First-principles data

MgCdS2 (space group P3m1) by DFT-PBEsol -> total (electronic + ionic) dielectric constant 7.9
NiCuAl2 (space group P4/mmm), +1% uniaxial strain along [001] by DFT-r2SCAN -> average DOS within approximately ±0.2 eV of the Fermi level 0.210 states/eV per atom, mean magnitude of the group velocity on the Fermi surface 9.560 10⁵ m/s, strain energy per atom 0.326 meV/atom, longitudinal stress in uniaxial tension (+) or compression (−) 0.802 GPa
PbCdSe2 (space group P-6m2) by DFT (LDA) (remark: doubtful: it includes the strain energy of another functional's geometry) -> formation energy -0.23 eV per atom
TiTa2NbCo8 (space group R3m), uniaxial ε_[0001] = +1.6%, ε_⊥ = 0 by r²SCAN+rVV10 -> net spin moment 0.93 μ_B/atom